Relaxed structures from a DFT study of interstitial O near the interface of monoclinic HfO2(001) on amorphous SiO2

They can include metastable forms and reference structures, such as a clean host or a free molecule. Learned potentials proposed many of the starting structures, and made any amorphous part.

A periodic cell (Hf100O357Si78, charge +2), relaxed in HSE06:
535
Lattice="11.5873 11.5557 0 -11.3424 11.5557 0 0 0 26.6217" pbc="T T T"
O -0.968 1.838 0.111
O 0.537 4.083 0.053
O 2.888 8.647 0.095
O -3.521 8.837 0.103
O 7.952 8.839 0.118
O -8.011 11.329 0.097
O 3.46 11.325 0.104
O -0.842 13.381 0.11
O 0.65 15.633 0.057
O 3.003 20.2 0.089
O 1.196 6.74 0.217
O 1.306 18.292 0.218
O -5.187 15.71 0.32
O 6.286 15.707 0.32
O -1.828 5.295 0.523
O 0.598 9.308 0.515
O -8.553 13.857 0.523
O 2.913 13.853 0.525
O -1.708 16.854 0.529
O 0.716 20.862 0.511
O -3.885 11.819 0.615
O 7.582 11.822 0.628
O -6.001 7.021 0.748
Hf -5.772 11.405 0.66
Hf 5.695 11.405 0.679
O 5.473 7.026 0.758
Hf 3.564 6.788 0.932
Hf 3.679 18.341 0.936
Hf -1.459 9.012 0.967
Hf -1.335 20.572 0.971
Hf 0.788 2.234 1.221
Hf 0.912 13.784 1.219
Hf -3.699 4.489 1.253
Hf -3.582 16.042 1.252
Hf -2.215 12.34 1.4
Hf 9.253 12.345 1.408
Hf -6.621 14.75 1.388
Hf 4.851 14.751 1.393
Hf -9.058 10.1 1.547
Hf 0.135 5.589 1.578
Hf 2.412 10.097 1.555
Hf 0.256 17.137 1.578
Hf -4.64 7.999 1.668
Hf 6.833 7.998 1.684
O 3.623 4.915 1.771
O -10.15 11.87 1.786
O 1.324 11.867 1.788
O -3.031 14.24 1.82
O 8.434 14.24 1.836
O 3.746 16.466 1.77
O -5.612 9.737 1.888
O 5.877 9.741 1.916
O -0.83 7.352 2.011
O -0.711 18.905 2.012
O -1.332 10.691 2.405
O 10.127 10.693 2.41
O -5.871 13.012 2.369
O 5.599 13.012 2.386
O 0.913 3.779 2.545
O -3.719 6.172 2.464
O 1.035 15.329 2.545
O -3.591 17.721 2.481
O -8.182 8.358 2.568
O 3.294 8.356 2.578
O -0.64 1.747 2.745
O -2.845 8.668 2.719
O 8.625 8.668 2.744
O -0.515 13.298 2.742
O 1.668 6.268 2.838
O -7.615 10.963 2.792
O 3.863 10.961 2.792
O -5.033 15.579 2.836
O 6.431 15.579 2.836
O 1.791 17.823 2.833
O -1.143 5.11 3.225
O -7.8 14.411 3.231
O 3.667 14.409 3.233
O -1.014 16.663 3.232
O 1.252 9.733 3.276
O -3.205 12.104 3.278
O 8.262 12.106 3.295
O 1.368 21.291 3.272
O -5.583 7.58 3.484
O 5.892 7.577 3.497
Hf 0.339 11.55 3.65
Hf 2.624 4.62 3.692
Hf -1.967 6.965 3.702
Hf -6.628 9.35 3.739
Hf -11.13 11.551 3.651
Hf -4.202 13.834 3.676
Hf 7.273 13.849 3.685
Hf 2.748 16.174 3.691
Hf -1.833 18.515 3.702
Hf 4.848 9.351 3.755
Hf -7.374 12.609 4.027
Hf 4.091 12.608 4.03
Hf 1.775 7.931 4.13
Hf -2.797 10.297 4.093
Hf 8.662 10.303 4.107
Hf -0.475 14.899 4.149
Hf 1.897 19.487 4.121
Hf -0.606 3.355 4.151
Hf -5.152 5.697 4.168
Hf -5.018 17.242 4.171
O -9.409 12.346 4.416
O 2.064 12.344 4.417
O -2.608 3.036 4.521
O 4.337 5.386 4.498
O -4.809 10.023 4.463
O 6.662 10.02 4.512
O -2.479 14.564 4.513
O 4.444 16.942 4.495
O -0.234 7.547 4.574
O -0.111 19.114 4.57
O -5.482 12.867 5.04
O 1.302 3.637 5.104
O -3.252 5.926 5.119
O -0.918 10.543 5.051
O 10.537 10.542 5.059
O 5.998 12.853 5.068
O 1.433 15.188 5.106
O -3.103 17.443 5.135
O -7.823 8.25 5.163
O 3.655 8.25 5.178
O -0.317 1.459 5.346
O -0.183 13.011 5.343
O 2.083 6.071 5.426
O -2.51 8.377 5.373
O -7.087 10.718 5.353
O 4.38 10.733 5.355
O -4.731 15.324 5.396
O 6.723 15.33 5.39
O 2.188 17.63 5.424
O -2.385 19.899 5.412
O 1.366 8.969 5.922
O -3.181 11.296 5.924
O 8.286 11.317 5.943
O -7.748 13.602 5.903
O 3.726 13.608 5.908
O 1.487 20.526 5.92
O -0.967 4.387 5.96
O -5.509 6.603 6.049
O -0.837 15.916 5.966
O 5.989 6.631 6.054
Hf 1.595 1.739 6.276
Hf -2.984 4.068 6.339
Hf -0.607 8.613 6.335
Hf -5.179 10.958 6.289
Hf 6.285 11.062 6.301
Hf 1.72 13.292 6.281
Hf -2.844 15.544 6.338
Hf -0.473 20.169 6.337
Hf 3.943 6.348 6.37
Hf 4.052 17.925 6.372
Hf -8.356 9.658 6.742
Hf 3.109 9.664 6.739
Hf -1.429 11.95 6.708
Hf 10.036 11.978 6.721
Hf -6.023 14.296 6.715
Hf 5.43 14.343 6.727
Hf 0.773 5.065 6.783
Hf -3.764 7.352 6.784
Hf 0.904 16.608 6.781
Hf -3.547 18.75 6.783
O -9.342 11.441 7.047
O 2.14 11.444 7.05
O 6.694 9.043 7.062
O -4.747 9.127 7.113
O -2.362 13.759 7.148
O 9.09 13.793 7.146
O 4.386 4.536 7.152
O -0.139 6.857 7.249
O 4.494 16.11 7.169
O -0.039 18.397 7.243
O 1.652 3.357 7.714
O -0.573 10.267 7.652
O -5.133 12.596 7.666
O 6.317 12.657 7.691
O 1.777 14.907 7.721
O -0.502 21.811 7.656
O -2.889 5.668 7.771
O 4.03 7.948 7.792
O -7.469 7.964 7.776
O -2.743 17.141 7.794
O -6.685 10.518 7.936
O 4.754 10.498 7.923
O 0.104 1.287 7.951
O 2.459 5.918 8.046
O -2.109 8.19 8.035
O 0.233 12.835 7.956
O -4.321 15.151 8.005
O 7.149 15.203 7.996
O 2.564 17.478 8.05
O 7.229 9.927 8.076
O -2.005 19.698 8.09
O 2.02 9.284 8.513
O -2.514 11.615 8.52
O -7.071 13.978 8.534
O 4.379 13.993 8.548
O 2.117 20.853 8.509
O -0.308 4.706 8.621
O 9.007 11.67 8.605
O -0.174 16.248 8.631
O -4.811 7.034 8.68
O 6.675 7.01 8.664
Hf -5.795 8.812 8.941
Hf -10.379 11.11 8.872
Hf 1.087 11.098 8.874
Hf -3.435 13.395 8.904
Hf 8.052 13.452 8.897
Hf 3.32 4.195 8.968
Hf 5.589 8.731 8.96
Hf 3.44 15.775 8.985
Hf -1.237 6.51 9.062
Hf -1.067 18.039 9.082
Hf -6.645 12.148 9.288
Hf 4.8 12.158 9.268
Hf 0.164 2.895 9.37
Hf -4.375 5.223 9.434
Hf -2.086 9.816 9.365
Hf 9.373 9.817 9.355
Hf 0.297 14.429 9.376
Hf -4.256 16.721 9.448
Hf 2.463 7.535 9.462
Hf 2.624 19.116 9.452
O -4.072 9.527 9.74
O -8.645 11.806 9.67
O 2.837 11.789 9.685
O -1.822 2.456 9.878
O 0.53 7.093 9.939
O -1.699 13.977 9.878
O -6.248 16.426 9.872
O 5.218 16.429 9.896
O 0.664 18.663 9.938
O -0.204 10.124 10.209
O -0.143 21.682 10.18
O 2.017 3.171 10.306
O 7.425 9.009 10.301
O -4.76 12.388 10.262
O 6.72 12.36 10.28
O 2.149 14.726 10.321
O -2.511 5.374 10.391
O -7.04 7.734 10.401
O 4.425 7.744 10.405
O -2.383 16.946 10.448
O 0.449 0.97 10.543
O -6.329 10.225 10.518
O 5.187 10.242 10.499
O -3.987 14.825 10.542
O 7.458 14.837 10.519
O 2.847 5.59 10.647
O 0.602 12.536 10.551
O 2.956 17.157 10.645
O -1.766 7.904 10.736
O -1.609 19.419 10.786
O 2.124 8.836 11.122
O -2.492 10.948 11.141
O -7.027 13.177 11.067
O 4.464 13.172 11.07
O 2.231 20.403 11.114
O 8.909 10.9 11.157
O -0.206 3.871 11.258
O -0.092 15.417 11.256
O -4.753 6.112 11.533
Hf 2.452 12.742 11.545
Hf -9.032 12.762 11.523
O -4.625 17.6 11.516
Hf -2.232 3.654 11.579
Hf -4.399 10.449 11.609
Hf 6.962 10.716 11.616
Hf -2.11 15.109 11.595
Hf 4.825 17.502 11.643
Hf 4.708 5.872 11.656
Hf 0.109 8.235 11.73
O 7.351 8.678 11.711
Hf 0.271 19.803 11.737
Hf -0.704 11.514 11.829
Hf 10.725 11.544 11.831
Hf -5.216 13.735 11.806
Hf 6.233 13.86 11.801
Hf 3.86 9.433 11.893
Hf -7.608 9.476 11.915
Hf 1.557 4.586 12.045
Hf 1.689 16.132 12.029
Hf -2.821 18.405 12.247
Hf -3.056 7.03 12.411
O -3.939 8.755 12.385
O -8.438 11.149 12.357
O 3.117 11.138 12.366
O -6.334 15.397 12.509
O 5.107 15.416 12.543
O 1.476 6.865 12.576
O 1.588 18.417 12.583
O -0.452 9.826 12.716
O -0.356 21.399 12.691
O 2.541 2.88 12.845
O -1.697 13.204 12.804
O 9.73 13.215 12.8
O -4.127 12.22 12.882
O 7.3 12.319 12.897
O 2.656 14.43 12.851
O -7.466 7.707 13.006
O 4.017 7.695 13.004
O -3.712 14.616 13.046
O 7.733 14.693 13.048
O -2.096 4.951 13.088
O -6.002 10.502 13.088
O 5.545 10.486 13.134
O -10.668 12.212 13.12
O 0.851 12.173 13.125
O -2.025 16.537 13.068
O -0.97 7.073 13.188
O -0.833 18.596 13.19
O 3.292 5.38 13.285
O 3.398 16.945 13.288
Si 2.722 6.873 13.604
O -6.56 13.137 13.598
O 4.872 13.137 13.622
Si -7.351 14.634 13.557
Si 4.092 14.641 13.585
O 0.583 16.283 13.64
Si 2.835 18.438 13.608
O 0.48 4.779 13.661
Si -3.09 13.247 13.662
Si 8.364 13.34 13.674
Si -0.74 17.108 13.937
Si -0.868 5.586 13.954
O -3.354 18.774 14.137
Si -6.305 11.592 14.249
O 1.617 9.801 14.262
Si 5.158 11.604 14.27
O 1.705 21.393 14.251
O -3.38 6.93 14.378
Si -10.632 11.31 14.454
Si 0.849 11.263 14.458
O 2.31 7.398 15.075
O -7.531 11.02 15.084
O -0.655 11.02 15.054
O 3.955 10.979 15.094
O 10.793 11.073 15.053
O -7.472 15.033 15.068
O 3.968 15.052 15.09
O 2.398 18.982 15.067
O -3.139 13.23 15.279
O 8.304 13.294 15.288
O -5.199 11.809 15.387
O 6.272 11.834 15.395
O -1.052 5.38 15.545
Si 1.614 8.79 15.545
O 8.938 9.216 15.507
O -0.956 16.877 15.516
Si 1.705 20.378 15.53
O -2.496 9.116 15.558
Si -3.154 19.326 15.645
O -9.8 11.998 15.677
O 1.676 11.961 15.682
Si -3.229 7.669 15.788
O 0.066 8.641 15.947
O 0.152 20.235 15.927
Si -1.105 9.777 16.012
Si -1.004 21.385 16.001
Si -4.454 12.945 16.246
O 6.744 7.916 16.329
Si -8.567 11.138 16.301
Si 2.912 11.113 16.309
Si 6.999 12.977 16.262
O -4.689 7.859 16.424
O -5.342 14.302 16.424
O 6.096 14.319 16.448
Si -6.741 15.137 16.494
Si 4.698 15.155 16.517
O 4.76 5.165 16.742
O -9.056 9.625 16.677
O 2.438 9.598 16.692
O 4.864 16.735 16.769
O -2.343 18.475 16.789
O -2.419 6.897 16.987
Si -1.135 17.426 17.029
Si -1.198 5.85 17.084
O -1.216 10.334 17.503
O 10.215 10.351 17.502
O 3.551 11.895 17.55
O -7.798 14.536 17.539
O 0.22 18.152 17.529
O 0.168 6.565 17.568
O -6.904 7.732 17.631
O 4.587 7.707 17.626
O -7.934 11.895 17.56
O 3.636 14.545 17.551
Si 6.094 8.319 17.744
O -4.147 12.34 17.706
O 7.308 12.355 17.714
Si -5.392 8.325 17.784
Si 4.204 6.151 17.909
O -5.156 9.911 17.866
O 6.333 9.902 17.871
Si 4.289 17.737 17.913
O 2.629 6.002 18.127
O 2.704 17.598 18.068
O -1.435 4.678 18.216
O -1.398 16.296 18.197
Si 3.19 13.245 18.382
Si -8.265 13.255 18.386
O 1.504 1.717 18.702
Si -4.439 11.082 18.72
Si 7.021 11.091 18.725
O 1.614 13.229 18.685
Si 1.283 17.951 18.728
Si 1.211 6.378 18.78
O 6.688 7.661 19.116
Si -1.405 10.582 19.075
Si 10.055 10.614 19.076
O 4.995 5.65 19.221
O -4.836 7.697 19.183
O 5.047 17.247 19.25
O -3.002 10.677 19.361
O 8.461 10.717 19.379
O 10.859 11.956 19.441
O -0.623 11.931 19.463
O 1.344 7.734 19.625
Si -0.662 15.952 19.643
O 1.412 19.287 19.603
Si -0.749 4.39 19.69
O 0.654 5.2 19.732
O -7.367 13.277 19.706
O 4.086 13.278 19.703
O 0.747 16.747 19.657
Si 0.489 13.03 19.837
Si 0.39 1.48 19.858
O -0.719 9.379 19.917
O -5.515 11.383 19.879
O 5.928 11.38 19.874
O -0.341 14.403 19.913
O -0.606 20.967 19.92
O -0.43 2.85 20.01
Si -5.354 6.436 20.048
Si 6.157 6.426 20.019
O -4.12 5.444 20.306
O -3.952 17.003 20.31
Si 0.729 8.926 20.496
O -9.649 10.124 20.456
O 1.803 10.147 20.456
Si 0.835 20.484 20.492
Si -6.521 12.336 20.698
Si 4.928 12.339 20.698
O -1.692 4.876 20.911
O -1.547 16.414 20.916
O -10.156 12.553 21.204
O 1.288 12.581 21.198
O 5.468 6.827 21.441
Si -3.16 5.013 21.532
O -6.017 6.823 21.483
O -5.506 13.27 21.522
O 5.949 13.265 21.522
Si -3.011 16.567 21.546
Si -9.267 11.233 21.588
Si 2.175 11.259 21.588
O -7.663 11.54 21.564
O 3.782 11.556 21.568
O 0.558 8.481 22.049
O 5.343 15.749 21.993
O -6.109 15.758 21.977
O 0.66 20.037 22.044
O 7.865 15.147 22.133
O -3.589 15.152 22.145
Si -5.091 14.561 22.37
Si 6.368 14.554 22.373
Si 5.041 5.713 22.537
Si 5.15 17.255 22.566
O -3.189 6.19 22.669
O -3.038 17.749 22.678
O -9.752 10.601 23.023
O 1.691 10.626 23.023
O 3.551 5.831 23.09
O 3.658 17.371 23.109
Si 0.746 9.334 23.407
Si 0.867 20.882 23.405
O -5.339 17.416 23.828
O -5.472 5.843 23.855
O -5.28 14.04 23.902
O 6.188 14.032 23.907
Si -4.074 6.606 23.975
O -0.695 9.79 23.959
Si -3.938 18.167 23.975
O -0.563 21.361 23.963
O -4.343 8.169 24.245
O 7.137 8.173 24.255
O -1.193 12.24 24.334
O 10.266 12.252 24.341
O -0.215 2.981 24.42
O 1.718 4.684 24.362
O -0.109 14.53 24.423
O 1.833 16.212 24.369
Si 3.229 5.18 24.545
O -3.183 10.415 24.498
O 8.285 10.419 24.51
O 1.347 8.417 24.597
O -7.811 12.992 24.592
O 3.664 12.981 24.598
Si 3.34 16.716 24.56
O 1.457 19.954 24.593
O -0.746 5.495 24.76
Si -1.654 10.755 24.801
Si 9.815 10.765 24.807
O -0.626 17.049 24.765
Si -6.532 13.992 24.896
Si 4.939 13.983 24.905
O -7.198 15.45 24.933
O 4.267 15.438 24.948
Si 0.344 4.357 25.063
Si 0.454 15.902 25.066
Si -0.365 1.614 25.213
Si -0.242 13.158 25.211
O -3.312 6.027 25.288
Si -4.185 9.408 25.285
Si 7.287 9.41 25.299
O -3.192 17.58 25.294
O 3.462 6.223 25.7
O -5.516 10.191 25.714
O 5.954 10.185 25.734
O -10.208 12.64 25.696
O 1.262 12.638 25.693
O 3.565 17.764 25.71
Si -1.778 6.205 25.769
Si -1.658 17.762 25.774
O -1.314 7.707 26.019
Si -8.569 12.657 25.985
Si 2.899 12.651 25.989
O -1.195 19.265 26.021
Si 1.39 8.219 26.191
Si 1.506 19.768 26.188
O -1.492 10.756 26.422
O 9.978 10.764 26.428
O -6.132 13.387 26.37
O 5.339 13.381 26.38
